[HSE06 hybrid DFT] magnesia (MgO), oxygen–magnesium divacancy, charge -1, spin 1/2, about C4v symmetry, nucleus: O with 5 Mg at 1.99 to 2.06 Å, 4.81 Å from the atom with the most spin, mean of 4 alike: net p spin on the atom (in its PAW sphere) = 0.007 electrons
[DD-PBE0] an interstitial N2 molecule in amorphous In-Ga-Zn oxide (In:Ga:Zn = 3:2:1), at a site beside a void where it rests at charge 0 as an N2 molecule, with N bonded to no metal, and N bonded to no metal, Fermi level at the conduction band minimum, against N2 gas (remark: a learned potential made the glass; not checked against measurements; without dispersion; one site in one model): formation energy (charge 0) = 2.08 eV
[HSE06 on r2SCAN+rVV10 geometries] wurtzite ZnO with a proton bonded to O at its 180° (21-30) domain wall, IDB*-type boundary kinked every 2½ cells, advancing by displacement of its kinks, defect in the +1 charge state, 89 Å² of wall per defect (remark: not checked against measurements): barrier for the same area of wall without the defect = 0.486 eV
[ωB97M-V//ωB97X-D3(BJ)] splitting of a free WHF4 molecule into neutral WHF3 and F fragments (remark: not checked against measurements): bond dissociation energy at 0 K = 4.88 eV